CdS₅SeZn₅ (Cm), neutral Se antisite on the S site (site 4 of 5), 36-atom cell, from the pure elements; DFT-PBEsol; energy of formation: 0.27 eV
BiCa₂Na₃O₆ (Fddd), neutral Ca-site vacancy, 24-atom cell, from the pure elements; WC; energy of formation: 9.66 eV